Calculated properties

compound; symmetry; system; functional; remark; result
splitting of adsorbed CH3I into adsorbed CH3 and one iodine adatom on the silicon-terminated (10-11) plane of hexagonal MoSi2; -; -; rev-vdW-DF2; this method missed its lab check; "activation barrier relative to the adsorbed reactant 0.61 eV; ETS relative to the gas-phase reactant 0.10 eV"
SiOₓ (amorphous, x = 1.5, cell formula Si44O66); -; reaction Si-Si + NH3 → Si-NH2 + H-Si of one molecule with one Si-Si bond, at one 2.34 Å bond picked as typical, with the attacked Si bonded to 2 O and 2 Si, and the leaving Si to 4 Si at angles of 96°, 97° and 104° to the bond; r²SCAN+rVV10; "this method missed its lab check on reaction energies; the glass is a bond-switching model"; "ΔGr (T = 25 °C, pi = 1 bar for every gas) 1.05 eV; ΔGr (T = 400 °C, pi = 1 bar for every gas) 1.69 eV; ΔGr (T = 900 °C, pi = 1 bar for every gas) 2.49 eV"
amorphous In-Ga-Zn oxide (In:Ga:Zn = 1:3:2); -; "O atom (bonded to 1 Ga and 3 Zn; 3.38 Å from the defect) at an O vacancy (charge 0; the missing O was bonded to 1 In, 1 Ga and 2 Zn; nearest metals Ga at 1.4 Å, Zn at 1.4 Å, In at 2.5 Å, Zn at 2.7 Å and Zn at 3.4 Å)"; LAK on r²SCAN geometries; "such values missed their lab check; a learned potential made the glass"; oxygen-17 quadrupolar coupling C_Q 3.01 MHz
orthorhombic molybdenum mononitride; #62; substitutional Si impurity at the Mo site, rich limits set by the pure elements or spontaneous vacancies, ignoring other compounds; r²SCAN; "not checked against measurements; the perfect host can distort, which makes this less sure; may not be converged with the cell's size"; "heat of solution of bulk silicon at the Mo-rich limit 1.91 eV; heat of solution of bulk silicon at the N-rich limit 0.89 eV"